CHCCHCHCCHO adsorbed on the W(110) surface by RPBE//rev-vdW-DF2 (remark: the same calculation in rev-vdW-DF2 missed its lab check) -> formation energy taking CH4(g), H2O(g) and H2(g) as reference states 5.71 eV
amorphous phase of In-Ga-Zn-O with 5:1:3 cation stoichiometry, O atom (bonded to 2 In, 1 Ga and 1 Zn; 3.08 Å from the defect) at an O vacancy (charge 0; the missing O was bonded to 1 Ga and 2 Zn; nearest metals Ga at 1.6 Å, Zn at 1.7 Å, Zn at 1.7 Å, Zn at 3.0 Å and Zn at 3.2 Å) by HSE06 on r²SCAN geometries (remark: such values missed their lab check; a learned potential made the glass) -> electric quadrupole coupling constant C_Q of the O-17 nucleus 1.90 MHz
wurtzite GaN alloyed with Sr and Si at 4.17% and 4.17% of the cation sites, respectively, σ = 0, monodomain, single SQS configuration, Ga44Sr2Si2N48 by r²SCAN+rVV10 (remark: not checked against measurements) -> stiffness matrix element C11 336 GPa, stiffness matrix element C12 132 GPa, stiffness matrix element C13 102 GPa, stiffness matrix element C33 372 GPa, stiffness matrix element C44 89 GPa
monoclinic hafnium oxide (P21/c), fluorine–hydrogen defect pair (F_i–H_i), total magnetic moment 1 μB for q = +1 and 0 μB for q = 0 by r2SCAN (remark: from an extrapolated curve; such values missed their lab check) -> E_rel (q = +1, from the q = 0 geometry) 1.16 eV, electron–phonon coupling strength (Huang–Rhys factor) in charge state +1, from the geometry of charge state 0 36
Ta(NH3)F2* → Ta(NH3)F* + F* on the N-terminated ε-TaN(10-11) surface by harmonic transition-state theory on RPBE//rev-vdW-DF2 -> log10 of the rate constant of the forward reaction in s⁻¹ at 200 °C 4.3, log10 of the rate constant of the forward reaction in s⁻¹ at 300 °C 5.9, log10 of the rate constant of the forward reaction in s⁻¹ at 400 °C 7.0, log10 of the reverse rate coefficient in s⁻¹ per surface site at 300 °C, for unit coverages of the reacting species 2.0
germanium, fluorine substitutional, chemical potentials referenced to the elemental phases by HSE06 (remark: an unsure finite-size correction; not converged with the cell's size; not checked against measurements) -> defect formation energy of the -1 charge state for E_F at the valence band edge 0.47 eV, defect formation energy of the -2 charge state for E_F at the valence band edge 0.98 eV
samarium substituted on the hafnium site at the 180° domain wall on (010) in ferroelectric Pca2_1 Hf0.5Zr0.5O2, Pbca-like wall with tetragonal mode reversed and polar layers in registry, layered cation order along c, q = -1, defect at (0, 0, 0) in the nonpolar parent cell, one defect per 53 Å² of wall, wall motion with O passing through the cation plane by r²SCAN+rVV10 (remark: not checked against measurements; uncorrected for its images' field, which can attract the wall) -> energy barrier for the domain wall to step through the defect in the easier direction 0.788 eV, barrier to the wall stepping through the defect in the less favorable direction 0.853 eV, overall energy barrier for the domain wall to pass the defect, easier direction 0.825 eV, ΔE_barrier for the DW to pass the defect, overall, harder direction 0.882 eV
gaseous Pd(OH), name: hydroxopalladium by ωB97M-V//ωB97X-D3(BJ) -> contribution of oxygen 2p atomic orbitals to the molecular orbital that loses an electron on vertical ionization 69 %, contribution of palladium 4d atomic orbitals to the molecular orbital that loses an electron on vertical ionization 29 %, RMS radius of the orbital vacated by vertical ionization 1.4 angstrom
SiCl2I* → SiClI* + Cl* on the Si-terminated tetragonal MoSi2(112) surface by rev-vdW-DF2 (remark: this method missed its lab check; the saddle has no imaginary mode on a rigid slab) -> E_a from the adsorbed reactant 0.10 eV
Si4O5N2 in the amorphous state, reaction Si-O + HF → Si-F + H-O of one molecule with one Si-O bond, transition state for one representative 1.61 Å bond, attacked Si coordinated to 2 O and 2 N, leaving O coordinated to 2 Si at 167° to that bond by r²SCAN+rVV10 (remark: a learned potential made the glass; other bonds change too; a higher saddle may lie on the way) -> net atomic charge on the attacked Si (Bader) 3.22 e, QTAIM charge of the leaving O atom -1.62 e, Bader charge of the fluorine from the molecule -0.86 e, Bader charge on the transferred H atom 0.69 e
single Au atom on freestanding monolayer 1H-TaS2 with an O_S substitutional defect in the upper face, adsorbed from above by rev-vdW-DF2 -> Au Bader charge 0.21 e, Hirshfeld magnetic moment of Au 0.00 μ_B, net spin moment 0 μ_B, closest Au–S distance 2.40 angstrom, closest Au–Ta distance 3.01 angstrom
surface reaction cyclo[CH(SiH2)CHCHCHCH]* → cyclo[CH(SiH)CHCHCHCH]* + H* on a C54-TiSi2(111) surface terminated by Si by harmonic transition-state theory on RPBE//rev-vdW-DF2 -> log10 of the rate constant of the forward reaction in s⁻¹ at 200 °C 10.6, log10 of the rate constant of the forward reaction in s⁻¹ at 300 °C 11.0, log10 of the rate constant of the forward reaction in s⁻¹ at 400 °C 11.3, log10 of the reverse rate coefficient in s⁻¹ per surface site at 300 °C, for unit coverages of the reacting species 8.6
β-Si3N4 (P63/m), vacancy of Si next to interstitial O, charge +3, spin 1/2, about C1 symmetry, nucleus: N with 1 N at 1.35 Å and 2 Si at 1.79 to 1.89 Å, 1.35 Å from the atom with the most spin by r²SCAN on HSE06 geometries -> ¹⁴N nuclear quadrupole coupling constant 5.11 MHz, ∫(ρ↑ − ρ↓) dV over the atom's Voronoi cell 0.233 electrons
amorphous oxide of Ga and Zn in the atomic ratio 2:1, O atom (bonded to 3 Ga at 1.88 to 1.94 Å), sample 2, generated by quenching, no defect introduced by r²SCAN with semicore states (remark: such values missed their lab check; a learned potential made the glass) -> electric quadrupole coupling constant C_Q of the O-17 nucleus 6.01 MHz
zinc-blende AlAs (F-43m), vacancy of As, in its lowest form at each charge by DD-r²SCAN (remark: not checked against measurements) -> (-/+) CTL above the VBM 1.42 eV, pressure derivative of the (+1/-1) level position above the valence-band maximum -40 meV/GPa, rate of change with pressure of E_C − E_T for the (+1/-1) level 22 meV/GPa
aqueous [MoO3(C2H4NO2)(C2H5NO2)]⁻, distorted octahedral, singlet, ligand bound by 1 amine N and 2 carboxyl O, protonated at amine N; ligand, in any protonation state: glycinate by B3LYP-D4/C-PCM with no outer waters -> d(N–H) of the most positively charged hydrogen 1.027 angstrom, vibrational zero-point energy 425.5 kJ mol⁻¹, coordination number of Mo 6
Rh3La2Si5 (Ibam), r2SCAN-relaxed structure, c < a < b by r2SCAN -> a-axis ρ₀λ figure of merit in the constant-mean-free-path approximation 35.6 ×10⁻¹⁶ Ω m², product of bulk resistivity and electron mean free path for current along b, with constant mean free path 25.2 ×10⁻¹⁶ Ω m², ρ₀λ product along c (constant mean free path approximation) 19.2 ×10⁻¹⁶ Ω m², product of bulk resistivity and electron mean free path ρ_0λ (constant λ, conductivity averaged over directions) 25.0 ×10⁻¹⁶ Ω m²
Mg/1T-HfSe2 monolayer with one upper-face Se monovacancy (one Mg atom, no substrate) by RPBE on r²SCAN+rVV10 geometries (remark: the same calculation in r2SCAN+rVV10 missed its lab check) -> E_bind at the most favourable binding site, free-atom reference, positive when bound 1.12 eV, energy of the most strongly bound site measured from the adatom state on the pristine sheet -0.33 eV
N(ads) on the (Al,Sc)-terminated (111) face of Al3Sc, N at 1.1 at./nm², strongest binding site by r²SCAN+rVV10 on rescaled rev-vdW-DF2 geometries (remark: the same calculation in rev-vdW-DF2 missed its lab check on pure metals) -> E_ads(N) vs. NH3(g) − 3/2 H2(g) (exothermic if < 0) -0.37 eV
C2 adsorbed on Al/Ir-terminated IrAl(110) by RPBE//rev-vdW-DF2 (remark: the same calculation in rev-vdW-DF2 missed its lab check) -> formation energy (reference species: CH4(g), H2(g)) 4.15 eV
amorphous oxide of In and Ga in the atomic ratio 1:2, O atom (bonded to 3 In and 1 Ga; 3.35 Å from the defect) at an O vacancy (charge +2; the missing O was bonded to 2 In and 2 Ga; nearest metals In at 2.1 Å, Ga at 2.4 Å, Ga at 2.5 Å, In at 2.5 Å and Ga at 3.6 Å) by r2SCAN (remark: not checked against measurements; a learned potential made the glass; without the cell's charged background, about 0.2 eV higher per unit of positive charge; with the core hole its sign may differ) -> initial-state oxygen 1s core-electron binding energy minus its mean value in the film without defects -0.27 eV, initial-state ΔBE(O 1s) vs. the same atom without the defect 0.11 eV
a-Al2O3 slab with 7.2 surface OH per nm², reaction O-H* + AlMe2(OiPr) → O-AlMe2* + iPrOH (AlMe2(OiPr) = isopropoxodimethylaluminium) at a full inhibitor layer of (dimethylamino)trimethylsilane (bound by SiMe3(NMe2) + H* → SiC3H9* + C2H7N; 2.7 per nm²), 1.11 nm² supercell, gas pressure 10 Pa by transition-state theory on optB88-vdW//r²SCAN+rVV10 (remark: not checked against measurements; from a constrained structure, not a true saddle; one patch of a glass that a learned potential made; the slab has a lower form; the top may be a constrained point on the way into the layer; with estimated vibrations) -> log10(r_net / s⁻¹) per site at 150 °C, competing reactions neglected -1.5, log10(r_net / s⁻¹) per site at 250 °C, competing reactions neglected -2.4, log10(r_net / s⁻¹) per site at 350 °C, competing reactions neglected -3.0
amorphous InGaZnO4, Zn atom (bonded to 4 O; 3.40 Å from the defect) at an O vacancy holding one H (charge -1; as H on metal; the missing O was bonded to 2 In, 1 Ga and 1 Zn; nearest metals In at 2.1 Å, Ga at 2.1 Å, Zn at 2.2 Å, In at 2.3 Å and Zn at 3.3 Å) by HSE06 on r²SCAN geometries (remark: such values missed their lab check; a learned potential made the glass; it may ionize in a larger cell; metals trap two of the electrons, and in HSE06 such forms are almost never as stable as charge +1) -> ⁶⁷Zn quadrupolar coupling constant C_Q -18.2 MHz
scission of chemisorbed RuO(OH) into adsorbed RuO and adsorbed OH on CsCl-type RuSi(110) with Ru/Si termination by r²SCAN+rVV10//rev-vdW-DF2 (remark: the same calculation in rev-vdW-DF2 missed its lab check) -> E_a from the adsorbed reactant 0.93 eV
In dangling bond (backed by two As and one O) with added H near the interface of HfO2 on In-terminated InAs(001), distance into InAs from interface 1: 0.2 Å (upper cation-terminated (001) face of InAs, HfO2 overlayer) by r2SCAN (remark: one site in one model; a lower structure may be missing; not checked against measurements) -> binding energy E_b referenced to an isolated H atom, positive for a bound state, with the defect charge unchanged at 0 2.64 eV, energy gain upon attaching an isolated hydrogen atom with the electron chemical potential at the VBM of InAs 1.91 eV, hydrogen binding energy referenced to the isolated atom (Fermi energy at the center of the InAs bandgap, positive if favorable) 1.91 eV, E_bind(H) (isolated-atom reference, exothermic positive, E_F = E_CBM of InAs) 1.91 eV
neutral Co atom interacting with a neutral Zn atom in vacuum, for the lowest-energy unrestricted determinant found by scalar-relativistic r²SCAN -> ⟨S²⟩ at 1.2 Å 0.77, ⟨S²⟩ at 1.3 Å 0.77, ⟨S²⟩ at 1.4 Å 3.79, ⟨S²⟩ at 1.5 Å 3.79, ⟨S²⟩ at 1.6 Å 3.79, ⟨S²⟩ at 1.8 Å 3.80
the reaction Al(N(CH3)2)Cl* → AlCl* + N(CH3)2* on Al-terminated Al3Ta(110) by r²SCAN+rVV10//rev-vdW-DF2 (remark: the same calculation in rev-vdW-DF2 missed its lab check) -> E_a from the adsorbed reactant 1.24 eV
β-gallium oxide (C2/m), interstitial palladium atom by HSE06 (remark: a further charge may be stable; a lower state may be missing; this method missed its lab check) -> most positive stable charge state 4 e, lowest stable charge state q 0.00 e
gas-phase dissociation SiH3(OMe) → SiH2(OMe) + H by CCSD(T)//ωB97X-D3(BJ) (remark: not checked against measurements) -> ΔE_diss(0 K) 3.94 eV
CH2 on the Si-terminated (111) surface of CoSi2 precovered with 5.4 Cl/nm², 1.12 nm² of surface per periodic cell by rev-vdW-DF2 (remark: the surface itself rearranges; the layer rearranges into a lower form than its reference) -> Bader charge on the adsorbate (net) -0.84 e, ΔΦ_ads -0.06 eV, highest harmonic wavenumber of the adsorbate 3086 cm⁻¹
gallium nitride, boron–nitrogen defect pair (B_Ga–N_i), charge +2, spin 1/2, about Cs symmetry, nucleus: B with 3 N at 1.45 to 1.47 Å, part of the defect, 1.45 Å from the atom with the most spin by HSE06 (remark: in a test radical the isotropic part was over 25% off the all-electron value) -> smallest-magnitude principal value of the ¹¹B hyperfine tensor -15.8 MHz, ¹¹B principal hyperfine component A_2 (intermediate in magnitude) -22.1 MHz, principal ¹¹B hyperfine coupling constant with the largest absolute value -24.2 MHz, core contribution to A_iso(¹¹B) 1.96 MHz
CH3C* → CH2C* + H* on the Si-terminated tetragonal WSi2(112) surface by harmonic transition-state theory on optB88-vdW//rev-vdW-DF2 (remark: the same calculation in rev-vdW-DF2 missed its lab check on barriers; the surface itself rearranges) -> log10 of the reverse rate coefficient in s⁻¹ per surface site at 300 °C, for unit coverages of the reacting species 4.1